Simulation summary

crystal, space group, case, theory, density of states within about 0.2 eV of the Fermi level [states/eV per atom]
LaZnAl(100), #44, 4.6 Å film, r2SCAN+D4, 1.020
D019 Ti3Sn(0001), #194, 4.7 Å film, DFT (r2SCAN), 1.855